We ran DFT-LDA on orthorhombic Al2 Cu2 Ga1 Ni1 Sc2 Zr1 [Amm2, orthorhombic] (remark: doubtful: it includes the strain energy of another functional's geometry) and found that its E_mix (ref. Sc2ZrNiCu2Al3 and Sc2ZrNiCu2Ga3, both Amm2) is -1.298 meV per atom.